First-principles data

Sr2Pt5Ag5 intermetallic in Pmmm, substitutional Ni on the Pt site (next to 5 Ag and 3 Pt), sublattice concentration 1/10
functional: HSE06
density of states within about 0.4 eV of the Fermi energy: 0.290 states/eV per atom

tantalum niobium phosphide TaNbP2 in Pc, (010)-oriented surface, 14.1 Å slab
functional: HSE06
calculated band gap: 0.22 eV

Nb4CuNiAl6 intermetallic in P2/m
functional: HSE06
density of states within about 0.4 eV of the Fermi energy: 0.302 states/eV per atom

tantalum copper sulfide Ta2CuS4 in P3m1, substitutional Br on the S site (site 4 of 4), sublattice concentration 1/16
functional: LDA
density of states within about 0.4 eV of the Fermi energy: 0.322 states/eV per atom

WSi5C6 in Pmm2, neutral missing C atom (site 2 of 4), relative to the pure elements, supercell of 48 atoms
functional: r2SCAN
defect formation energy: 4.16 eV

scandium sulfide Sc5S2 in C2/c, (110)-oriented surface, 11.0 Å slab
functional: HSE06
calculated band gap: 0.00 eV

ScAgZn2 intermetallic in F-43m, neutral missing Sc atom, 32-atom simulation cell
functional: PBEsol
density of states within about 0.4 eV of the Fermi energy: 0.431 states/eV per atom

(010)-oriented SrH2PbO2Br2 surface in Cm, 4.0 Å slab
functional: r2SCAN
IP: 6.00 eV